[DFT-r2SCAN] LaPuN2I (space group P2_1/m, No. 11): electron density of states mass = 16 m_e, effective density of conduction states at 300 K = 1.5e+21 per cm³, distance to the next conduction band of its spin = 0.00 eV, hole mass = 38 m_e, hole density of states mass = 13 m_e, effective density of valence states at 300 K = 1.1e+21 per cm³
[r2SCAN+rVV10] Tl2TeS8 (space group P-1): electron density of states mass = 2.2 m_e, effective density of conduction states at 300 K = 7.9e+19 per cm³, distance to the next conduction band = 0.17 eV, hole mass = 0.71 m_e, hole density of states mass = 1.3 m_e, effective density of valence states at 300 K = 3.8e+19 per cm³
[r2SCAN+rVV10] Rb3TlO2 (space group Pmmn): electron density of states mass = 3.4 m_e, effective density of conduction states at 300 K = 1.6e+20 per cm³, distance to the next conduction band = 0.00 eV, hole mass = 4.2 m_e, hole density of states mass = 9.9 m_e, effective density of valence states at 300 K = 7.8e+20 per cm³
[DFT-r2SCAN] NaAsP2O8 (space group C2/m): electron density of states mass = 3.2 m_e, effective density of conduction states at 300 K = 1.5e+20 per cm³, distance to the next conduction band = 3.96 eV, hole mass = 1.9 m_e, hole density of states mass = 2.6 m_e, effective density of valence states at 300 K = 1.1e+20 per cm³
[r2SCAN+rVV10] Tl4YNp3S8 (space group R-3m): electron density of states mass = 2.2 m_e, effective density of conduction states at 300 K = 8.1e+19 per cm³, distance to the next conduction band of its spin = 0.00 eV, hole mass = 1.3 m_e, hole density of states mass = 2.8 m_e, effective density of valence states at 300 K = 1.2e+20 per cm³
[DFT-r2SCAN] AgClF (space group C2/c, No. 15): electron density of states mass = 1.3 m_e, effective density of conduction states at 300 K = 3.8e+19 per cm³, distance to the next conduction band of its spin = 0.00 eV, hole mass = 0.63 m_e, hole density of states mass = 1.6 m_e, effective density of valence states at 300 K = 5.2e+19 per cm³
[DFT-r2SCAN] Cs3Au2F (space group Cmcm, No. 63): electron density of states mass = 1.9 m_e, effective density of conduction states at 300 K = 6.4e+19 per cm³, distance to the next conduction band = 0.00 eV, hole mass = 1.3 m_e, hole density of states mass = 2.0 m_e, effective density of valence states at 300 K = 7.3e+19 per cm³
[r2SCAN+rVV10] cadmium telluride (space group P6_422, No. 181): electron density of states mass = 0.076 m_e, effective density of conduction states at 300 K = 5.2e+17 per cm³, distance to the next conduction band = 2.16 eV, hole mass = 0.34 m_e, hole density of states mass = 0.36 m_e, effective density of valence states at 300 K = 5.4e+18 per cm³; vs measured: CdTe (zincblende, F-43m): hole mass = 0.75 m_e